- SrTiO3 (perovskite, 8 f.u. cell, 6 Sn in place of Ti), single stress-free SQS cell, P21, axes a_pc ≤ b_pc ≤ c_pc: r2SCAN+rVV10 (remark: this method missed its lab check; omits the quantum motion that keeps real SrTiO3 non-polar) relative weight of the soft mode in the phonon part of the permittivity (E ∥ b) 0.16, proportion of the ionic dielectric response along c arising from the soft phonon 0.19